Crystal, Case, Functional, Remark, Initial-state ΔBE(O 1s) vs. the O mean in the defect-free film [eV], Change in the atom's initial-state O 1s binding energy on introducing the defect [eV]
"InGaZnO4 (amorphous, low density, 5.53 g/cm³)", "O atom (bonded to 3 In and 1 Zn; 3.80 Å from the defect) at an O vacancy holding one H (charge -1; as H on metal; the missing O was bonded to 4 In; nearest metals In at 1.9 Å, In at 2.0 Å, In at 2.5 Å, In at 2.7 Å and Ga at 3.6 Å)", r²SCAN, "not checked against measurements; a learned potential made the glass; metals trap two of the electrons, and in HSE06 such forms are almost never as stable as charge +1; includes a lasting rearrangement of the glass; without the cell's charged background, about 0.2 eV higher per unit of positive charge; with the core hole its sign may differ", -0.37, 0.00